* Th5AsS4 (Immm): r2SCAN meta-GGA ε_2 at 0.5 eV excluding the intraband (Drude) term 28, ε_2 at 0.75 eV excluding the intraband (Drude) term 36, ε_2 at 1 eV excluding the intraband (Drude) term 45, ε_2 at 1.25 eV excluding the intraband (Drude) term 19, ε_2 at 1.5 eV excluding the intraband (Drude) term 9.8, ε_2 at 2 eV excluding the intraband (Drude) term 4.6
* La6P2NSe3 (C2/m): r2SCAN+rVV10 ε_2 at 3 eV excluding the intraband (Drude) term 4.6, ε_2 at 5 eV excluding the intraband (Drude) term 7.4
* ordered Ti3In0.5Ga0.5 (P-6m2): r2SCAN meta-GGA ε_2 at 0.5 eV excluding the intraband (Drude) term 85, ε_2 at 0.75 eV excluding the intraband (Drude) term 63, ε_2 at 1 eV excluding the intraband (Drude) term 48, ε_2 at 1.25 eV excluding the intraband (Drude) term 32, ε_2 at 1.5 eV excluding the intraband (Drude) term 21, ε_2 at 2 eV excluding the intraband (Drude) term 23
* Ca2Au3P (Pmm2): r2SCAN meta-GGA ε_2 at 0.5 eV excluding the intraband (Drude) term 9.4, ε_2 at 0.75 eV excluding the intraband (Drude) term 11, ε_2 at 1 eV excluding the intraband (Drude) term 9.3, ε_2 at 1.25 eV excluding the intraband (Drude) term 14, ε_2 at 1.5 eV excluding the intraband (Drude) term 19, ε_2 at 2 eV excluding the intraband (Drude) term 6.2
* Ta2RhPd6 (C2/m): r2SCAN meta-GGA ε_2 at 0.5 eV excluding the intraband (Drude) term 78, ε_2 at 0.75 eV excluding the intraband (Drude) term 47, ε_2 at 1 eV excluding the intraband (Drude) term 39, ε_2 at 1.25 eV excluding the intraband (Drude) term 38, ε_2 at 1.5 eV excluding the intraband (Drude) term 35, ε_2 at 2 eV excluding the intraband (Drude) term 25
* Ba6Pd2HBr3 (C2/m): r2SCAN+rVV10 ε_2 at 0.5 eV excluding the intraband (Drude) term 14, ε_2 at 0.75 eV excluding the intraband (Drude) term 20, ε_2 at 1 eV excluding the intraband (Drude) term 8.8, ε_2 at 1.25 eV excluding the intraband (Drude) term 5.1, ε_2 at 1.5 eV excluding the intraband (Drude) term 3.0, ε_2 at 2 eV excluding the intraband (Drude) term 2.9
* Y2Zn6Al (C2/m): r2SCAN meta-GGA ε_2 at 3 eV excluding the intraband (Drude) term 15, ε_2 at 5 eV excluding the intraband (Drude) term 6.3
* TiMn2 (P63/mmc): r2SCAN meta-GGA ε_2 at 3 eV excluding the intraband (Drude) term 21, ε_2 at 5 eV excluding the intraband (Drude) term 8.8
* Nb6PtSb (Pm-3): r2SCAN meta-GGA ε_2 at 0.5 eV excluding the intraband (Drude) term 93, ε_2 at 0.75 eV excluding the intraband (Drude) term 57, ε_2 at 1 eV excluding the intraband (Drude) term 48, ε_2 at 1.25 eV excluding the intraband (Drude) term 56, ε_2 at 1.5 eV excluding the intraband (Drude) term 53, ε_2 at 2 eV excluding the intraband (Drude) term 34
* safflorite (CoAs2) (Pnnm): r2SCAN meta-GGA ε_2 at 3 eV excluding the intraband (Drude) term 27, ε_2 at 5 eV excluding the intraband (Drude) term 12
* ScPdPtAl (F-43m): r2SCAN meta-GGA ε_2 at 0.5 eV excluding the intraband (Drude) term 59, ε_2 at 0.75 eV excluding the intraband (Drude) term 53, ε_2 at 1 eV excluding the intraband (Drude) term 26, ε_2 at 1.25 eV excluding the intraband (Drude) term 22, ε_2 at 1.5 eV excluding the intraband (Drude) term 13, ε_2 at 2 eV excluding the intraband (Drude) term 5.4
* NbPt3 (Pmmn): r2SCAN meta-GGA ε_2 at 3 eV excluding the intraband (Drude) term 33, ε_2 at 5 eV excluding the intraband (Drude) term 10